Within PBEsol on HSE06 geometries, an Ag(Si) center in 4H-SiC (4H polytype, charge -1, spin 1, on the hexagonal site of Si, about C3v symmetry, nucleus: Si with 4 C at 1.81 to 1.90 Å, 3.31 Å from the atom with the most spin, mean of 3 alike) is found to have a ∫(ρ↑ − ρ↓) dV over the atom's Voronoi cell of 0.007 electrons.
Within HSE06, the (Sc(Hf)–Cu(i)) defect complex in monoclinic HfO2 (charge +1, spin 1/2, about C1 symmetry, nucleus: Cu with 4 O at 1.90 to 1.93 Å, 1 Sc at 2.51 Å and 1 Hf at 2.59 Å, part of the defect and with the most spin) is found to have a ∫(ρ↑ − ρ↓) dV over the atom's Voronoi cell of 0.648 electrons, a p-orbital spin population in the atom's PAW sphere of -0.006 electrons and an integrated d spin density inside the atomic PAW sphere of 0.668 electrons.